r²SCAN gives a substitutional Ga impurity at the Ta site (Ga_Ta) (6-fold site) in epsilon-tantalum mononitride in P-62m (site fraction 1/18) an a-axis length of 5.198 angstrom, a c-axis length of 2.904 angstrom, a doped-site bond distance d_avg, averaged over the 6 nearest neighbours of 2.158 angstrom and a lattice volume change on a per-atom basis of -0.274 %.
r²SCAN gives Ga2SY2 in C2/m an a-axis length of 7.044 angstrom, a length of lattice vector b of 4.064 angstrom, a c-axis length of 7.744 angstrom, a mass density of 5.494 g/cm^3, an average nearest-neighbor distance of 2.667 angstrom and an average nearest-neighbor distance around S (CN = 6) of 2.840 angstrom.
r²SCAN predicts that ordered In0.125Ga0.5Al0.375P in P-4m2 has an a-axis length of 3.899 angstrom and a c-axis length of 22.11 angstrom.
r²SCAN gives a substitutional Ni impurity at the Co site (Ni_Co) in CoF6Pt in R-3 (site fraction 1/4) an a-axis length of 4.967 angstrom, a c-axis length of 13.66 angstrom, a doped-site bond distance d_avg, averaged over the 6 nearest neighbours of 1.987 angstrom and a lattice volume change on a per-atom basis of -0.806 %.
GGA-PBEsol gives a substitutional Cd impurity at the Ge site (Cd_Ge) in GaGeMn in P4/nmm (site fraction 1/8) an a-axis length of 3.877 angstrom, a c-axis length of 5.857 angstrom, a doped-site bond distance d_avg, averaged over the 9 nearest neighbours of 2.678 angstrom and a lattice volume change on a per-atom basis of 1.824 %.
Experimentally, NiS (P63/mmc) has a = 3.43, c = 5.33 Å (B8, high-temperature modification) and a density of 5.5 g/cm³ (NiAs type). r²SCAN gives α-nickel monosulfide an a-axis length of 3.413 angstrom, a c-axis length of 5.212 angstrom, a mass density of 5.733 g/cm^3, an average nearest-neighbor distance of 2.362 angstrom and a smallest interatomic separation of 2.362 angstrom.
r²SCAN predicts that a substitutional Ni impurity at the Pt site (Ni_Pt) (site 3 of 3) in platinum monosulfide in P42/m (site fraction 1/16) has an a-axis length of 6.435 angstrom, a c-axis length of 6.588 angstrom, a doped-site bond distance d_avg, averaged over the 4 nearest neighbours of 2.266 angstrom and a lattice volume change on a per-atom basis of -0.887 %.
Experiment gives VO2 (P42/mnm) a = 4.555, c = 2.851 Å (rutile) and a density of 4.65 g/cm³ (tetragonal, theoretical density). r²SCAN predicts that rutile vanadium dioxide has an a-axis length of 4.540 angstrom, a c-axis length of 2.831 angstrom, a mass density of 4.721 g/cm^3, an average nearest-neighbor distance of 1.910 angstrom and a smallest interatomic separation of 1.910 angstrom.